{"formula": "YScInN₃(010) slab", "sg": "Imm2, no. 44", "case": "7.0 Å thick film", "xc": "HSE03", "computed band gap [eV]": 2.10}
{"formula": "LiScTe₂", "sg": "R3m, no. 160", "xc": "r2SCAN", "computed band gap [eV]": 1.51}
{"formula": "PbTa2SiC2Ge2", "sg": "P2", "xc": "PBE", "computed band gap [eV]": 0.00}
{"formula": "Al₃SbAs₂(112̄0) slab", "sg": "P3m1, no. 156", "case": "8.3 Å thick film", "xc": "WC", "computed band gap [eV]": 0.93}